Q: What does GGA-PBEsol give for Pd substituting for Ir in IrO2 (Pa-3) (1 in 16)?
A: The density of states within about 0.4 eV of the Fermi level is 0.602 states/eV per atom.

Task: estimate the r²SCAN+D3(BJ) result for a sheet of HfZrS2Te2 (C2/m) (2 layers).
Answer: work function 5.07 eV

Q: What does HSE give for the (100) surface plane of Ir-Co compound Ir5Co4 (I4/mmm) (7.8 Å slab) (remark: not the ground state)?
A: The density of states within about 0.2 eV of the Fermi level is 0.540 states/eV per atom, the spin polarisation near the Fermi level is 8.23 % and the largest spin moment on one atom is 2.332 μB.

Task: estimate the optB88-vdW result for a (0001)-oriented film of Mg-Ir-Cu compound Mg4IrCu2 (slab thickness of about 14 Å, indexed in the ordered cell, Mg atoms nearest the surface replaced with Al).
Answer: work function 4.46 eV